DFT results

[RPBE//rev-vdW-DF2] adlayer of tmeda on Ni/Si-terminated NiSi(010) (axes b < a < c), 1.73 nm² cell, tmeda: tetramethylethylenediamine (remark: not checked against measurements): mean adsorption energy per adsorbate (negative if bound) (0.6 per nm²) = -0.57 eV, mean adsorption energy per adsorbate (negative if bound) (1.2 per nm²) = 0.01 eV, mean adsorption energy per adsorbate (negative if bound) (1.7 per nm²) = 0.04 eV, mean adsorption energy per adsorbate (negative if bound) (2.3 per nm²) = 0.41 eV
[r2SCAN+rVV10//rev-vdW-DF2] conversion of adsorbed CH3C(N)CH2O and adsorbed oxygen into adsorbed CH3C(N)CHO and adsorbed OH on Cu(111) (remark: the same calculation in rev-vdW-DF2 missed its lab check): activation barrier from the separately adsorbed reactants = 0.88 eV
[PBE0-D3(BJ)//ωB97X-D3(BJ)] the gas-phase ion-pair formation e⁻ + Bi(NH2)2 → Bi(NH2)⁺ + NH2⁻ + e⁻ (remark: not checked against measurements): thermochemical threshold energy at 0 K = 8.75 eV
[LAK on r2SCAN geometries] amorphous In-Ga-Zn oxide (In:Ga:Zn = 3:1:2), O atom (neighbours Zn at 1.84 Å (which has 3 O), Ga at 1.86 Å (3 O), Zn at 2.13 Å (4 O); 2.45 Å from the defect) at an O vacancy (charge +1; the missing O was bonded to 1 In, 1 Ga and 2 Zn; nearest metals Ga at 1.9 Å, Zn at 2.0 Å, Zn at 2.4 Å, In at 2.6 Å and In at 3.4 Å) (remark: a learned potential made the glass; this form is never the stable one in HSE06): net s spin on the atom (in its PAW sphere) = 0.006 electrons, net p spin on the atom (in its PAW sphere) = 0.066 electrons
[r2SCAN+rVV10] Si0.5Ge0.5(100)-(2×1), one Cl per dimer atom, with 6.5 Cl per nm² then replaced by F, 1.23 nm² cell (remark: a rebuilt layer, which a real surface needn't reach; one random arrangement of the alloy): mean Bader charge (added F bonded to 1 Si) = -0.88 e, mean F-Si bond length (added F bonded to 1 Si) = 1.601 Å
[r2SCAN meta-GGA] baddeleyite-type HfO2, carbon atom occupying an oxygen lattice site complexed with a fluorine atom occupying an oxygen lattice site, charge +2, at a 3-fold site of O, C1 symmetry, local vibrational mode: the only one, mainly a stretch of O-C (remark: its lab check passed, but had no case like this): harmonic wavenumber = 904 cm-1, harmonic wavenumber (¹³C in place of ¹²C at the defect's C) = 880 cm-1, harmonic wavenumber (¹⁸O in place of ¹⁶O at an O 1.46 Å from the defect's C) = 892 cm-1
[r2SCAN+rVV10] wurtzite Al0.67Sc0.33N with B on 16.7% of the cation sites, (0001) film at -1% biaxial strain, one quasi-random Al24Sc16B8N48 cell (remark: this method missed its lab check): optical permittivity perpendicular to c = 5.30, optical permittivity along c = 5.38
[r2SCAN meta-GGA] a-InGaZnO4 (low density, 5.24 g/cc), O atom (bonded to 1 In, 1 Ga and 2 Zn at 1.90 to 2.13 Å), defect-free, quenched sample 4 (remark: such values missed their lab check; a learned potential made the glass): quadrupole coupling C_Q of ¹⁷O = 1.73 MHz, field-gradient asymmetry η = 0.71
[HSE06 hybrid DFT] alpha-As2Se3, antimony atom occupying a selenium lattice site, on the 4e site with 2 As neighbours at a mean 2.45 Å (remark: not checked against measurements): lowest stable charge = -1 e
[HSE06 hybrid DFT] V_O near the interfaces of a HfO2/SiO2 bilayer on Si(001), 4.5 Å into the amorphous HfO2 from interface 2, the first interface of SiO2 with HfO2, at a site bonded to 3 Hf (remark: one site in one model): net spin moment (charge state 0) = 0.00 μB, shortest distance across the vacancy, Hf-Hf (charge state 0) = 3.36 Å
[r2SCAN-D4//ωB97X-D3(BJ)] gas-phase dissociative electron attachment e⁻ + Hf(NMe2)3(OMe) → Hf(NMe2)2(OMe)⁻ + NMe2 (remark: not checked against measurements): thermochemical threshold energy at 0 K = 3.73 eV
[r2SCAN+rVV10] single Au atom on suspended monolayer h-BN with a six-atom nanopore (one ring missing), 6 rim atoms each saturated by one H (remark: this method missed its lab check): binding energy (at its deepest site, against the free atom, positive if bound) = 0.69 eV, energy relative to the free atom (at the transition state for passing through) = 0.03 eV, energy relative to bulk Au (at its deepest site) = 3.13 eV, energy relative to bulk Au (at the transition state for passing through) = 3.85 eV, energy relative to an adatom on the pristine sheet (at its deepest site) = -0.14 eV, energy relative to an adatom on the pristine sheet (at the transition state for passing through) = 0.58 eV
[r2SCAN meta-GGA] layered hexagonal Ga0.75Sc0.25N alloyed with In (2.08% of the cation sublattice), flat layers imposed, stress-free, one quasi-random Ga35Sc12InN48 cell (remark: not checked against measurements): energy relative to the wurtzite phase = 278.6 meV per formula unit
[HSE06 on r2SCAN geometries] amorphous In-Ga-Zn oxide (In:Ga:Zn = 5:1:3), In atom (bonded to 5 O; 2.98 Å from the defect) at interstitial H (charge +1; as a hydroxyl; nearest metals In at 2.5 Å, In at 2.7 Å, Zn at 2.8 Å, In at 2.9 Å and In at 3.0 Å) (remark: such values missed their lab check, which had only other elements; a learned potential made the glass): quadrupole coupling C_Q of ¹¹⁵In = -158 MHz
[ωB97M-V//ωB97X-D3(BJ)] the gas-phase dissociative ionization e⁻ + AuCl → Au⁺ + Cl + 2 e⁻ (remark: not checked against measurements): thermochemical threshold energy at 0 K = 11.87 eV
[ωB97X-D3(BJ)] gaseous RhCp(CO)(PF3)⁺, doublet, cation of: carbonyl(cyclopentadienyl)(trifluorophosphine)rhodium: shortest Rh-C distance (center to ligand) = 1.952 Å, longest Rh-C distance (center to ligand) = 2.254 Å, Rh-P distance = 2.226 Å, C-Rh-Cp angle = 130 degrees, C-Rh-P angle = 96 degrees, Cp-Rh-P angle = 128 degrees
[DFT (PBEsol)] ZrO2 in the antipolar Pbca structure with a cation-site Ti doping level of 6.25%, clamped to the polar phase's (111) plane at +2% biaxial strain, in its own lowest orientation, one quasi-random Zr30Ti2O64 cell (remark: not checked against measurements): shortest edge of the pseudocubic cell = 5.053 Å, middle edge of the pseudocubic cell = 5.095 Å, longest edge of the pseudocubic cell = 5.281 Å
[DD-r2SCAN] monoclinic O2Zr, germanium atom occupying a zirconium lattice site, in its lowest form at each charge (remark: not checked against measurements): transition level above valence band (0/-2) = 4.30 eV, pressure coefficient of the transition level's height above the valence band (0/-2) = 48 meV/GPa, pressure coefficient of the transition level's depth below the conduction band (0/-2) = -46 meV/GPa
[transition-state theory on rev-vdW-DF2//r2SCAN+rVV10] β-Si3N4(0001) with a mixed termination of 6.0 OH nm⁻² and 6.0 NH nm⁻², etch step (*N)2(*NH)SiF + HF(g) + NH3(g) → (*N)(*NH)SiF2 + *NH + NH3(g) (HF breaking the Si-N back bond (to *N), with NH3 as the proton's relay), 1.50 nm² cell (remark: r2SCAN+rVV10 missed its lab check on barriers; the products lie above the transition state; the surface is metastable, as it has a lower form): log10 of the rate constant of crossing the barrier in s⁻¹ (from the adsorbed state, 25 °C) = -4.7, log10 of the rate constant of crossing the barrier in s⁻¹ (from the adsorbed state, 250 °C) = 2.7, log10 of the rate constant of crossing the barrier in s⁻¹ (from the adsorbed state, 600 °C) = 6.7
[r2SCAN+rVV10//rev-vdW-DF2] the reaction MoOCl4* → MoCl4* + O* on Mo(110) precovered with 3.6 C2H5 per nm², 1.12 nm² cell (remark: the same calculation in rev-vdW-DF2 missed its lab check on clean surfaces' barriers; the barrier may be too high, as the path starts above the reactants' lowest state; the layer rearranges into a higher form than its reference, and a lower one may exist): energy of the transition state relative to the gas-phase reactant = -5.80 eV, energy of the transition state less that on the clean surface, both relative to the gas = 0.81 eV
[B2GP-PLYP-D3(BJ)//ωB97X-D3(BJ)] gas-phase dissociative ionization e⁻ + BH3(PMe3) → BH3⁺ + PMe3 + 2 e⁻ (remark: not checked against measurements): thermochemical threshold energy at 0 K = 13.46 eV
[r2SCAN+rVV10] rutile TiO2, (101) film clamped to the lattice of RhO2, space group P21/c (remark: not checked against measurements): mean bond length of Ti = 1.946 Å, shortest bond of Ti = 1.937 Å, effective coordination number of Ti = 6, largest displacement of Ti from its ideal site = 0.00 Å, largest displacement of O from its ideal site = 0.05 Å
[r2SCAN+rVV10] clean TaC(100) surface with an adsorbed Ti_3 cluster, lowest flat-lying form: shortest Ti-Ti distance within the cluster = 2.65 Å, shortest distance to a surface C atom = 1.98 Å, net Bader charge on the cluster = 1.90 e, net Hirshfeld spin moment on the cluster = 3.4 μB, adhesion energy against the free cluster frozen in this shape (positive if bound) = 9.58 eV
[r2SCAN meta-GGA] indium zinc oxide (amorphous, 1 In per 5 Zn), In atom (with a share of the trapped electrons; neighbours O at 2.10, 2.14, 2.17 and 2.18 Å; nearest metal Zn at 2.79 Å; 4.47 Å from the defect) at interstitial H (charge -1; as a hydroxyl; nearest metals Zn at 2.3 Å, Zn at 2.3 Å, In at 2.5 Å, Zn at 2.6 Å and Zn at 2.6 Å) (remark: such values missed their lab check, which had only other elements; a learned potential made the glass; it may ionize in a larger cell; metals trap two of the electrons, and in HSE06 such forms are almost never as stable as charge +1; includes a lasting rearrangement of the glass; the sign means little, as η is near 1): quadrupole coupling C_Q of ¹¹⁵In = 115 MHz, field-gradient asymmetry η = 0.74
[r2SCAN-D4//ωB97X-D3(BJ)] gas-phase dissociation Nb(NtBu)H2 → NbH2 + NtBu (remark: not checked against measurements): bond dissociation energy at 0 K = 5.54 eV
[PBEsol + Boltzmann transport with a constant mean free path] Sr-Ni-Al compound SrNi2Al9 (P6/mmm), r2SCAN structure (remark: not checked against measurements): transverse orbital magnetoresistance Δρ/ρ (averaged over three axes, with field times mean free path at 100 T nm) = 2.0 %, transverse orbital magnetoresistance Δρ/ρ (averaged over three axes, with field times mean free path at 1000 T nm) = 55 %, longitudinal orbital magnetoresistance Δρ/ρ (averaged over three axes, with field times mean free path at 100 T nm) = 0.80 %, longitudinal orbital magnetoresistance Δρ/ρ (averaged over three axes, with field times mean free path at 1000 T nm) = 16 %
[harmonic transition-state theory on RPBE//rev-vdW-DF2] the reaction cyclo[C(CH2CH3)(SiI2)CHCHCHCH]* → cyclo[C(CH2CH3)(SiI)CHCHCHCH]* + I* on Si-terminated CoSi2(111) (remark: the saddle has no imaginary mode on a rigid slab): log10 of the forward rate constant in s⁻¹ (200 °C) = 12.1, log10 of the forward rate constant in s⁻¹ (300 °C) = 12.1, log10 of the forward rate constant in s⁻¹ (400 °C) = 12.2, log10 of the backward rate constant in s⁻¹ (300 °C, per site at unit coverages) = 8.1
[ωB97M(2)//PBE0-D3(BJ)] gas-phase reaction SeH(OiPr) → SeH + OiPr (remark: not checked against measurements): bond dissociation enthalpy at 298 K = 226.9 kJ/mol
[r2SCAN meta-GGA] zinc blende Al0.75Sc0.25N with B on 12.5% of the cation sites, stress-free, one quasi-random Al30Sc12B6N48 cell (remark: not checked against measurements): lattice constant a = 4.433 Å
[r2SCAN-D4//ωB97X-D3(BJ)] gas-phase dissociation SnMe3(iPr) → SnMe3 + iPr (remark: not checked against measurements): bond dissociation energy at 0 K = 2.31 eV
[PBEsol ΔSCF on r2SCAN+rVV10 geometries] clean W(110) surface, S atom (bonded to H and C, and to 2 W of the surface) of intact adsorbed PhSH, coverage 0.88 per nm² (remark: its lab check passed, but had no case like this; at best metastable, as a reacted form is lower): core-level S 2p3/2 binding energy (from the Fermi level, calibrated to one measured line) = 164.20 eV
[transition-state theory with Eckart tunneling on ωB97M-V//ωB97X-D3(BJ)] gas-phase reaction HCl + Si(OSiH3)3 → H + SiCl(OSiH3)3, second reactant: a molecular model of an E′ centre, which is a threefold Si with an unpaired electron; surface modeled: silica (remark: not checked against measurements): log10 of the reaction probability per collision (100 °C, high-pressure limit) = -9.4, log10 of the reaction probability per collision (200 °C, high-pressure limit) = -8.2, log10 of the reaction probability per collision (300 °C, high-pressure limit) = -7.4, log10 of the reaction probability per collision (400 °C, high-pressure limit) = -6.9